evGW@r2SCAN run on AlP (P42/mnm), -1.5% uniaxial strain along [001] finished: computed energy band gap = 2.80 eV; vs experiment: unstrained AlP (F-43m): band gap = 2.45 eV (300 K)
PBEsol run on CsK3Pb4O6 (R3) finished: low-frequency dielectric constant = 10.6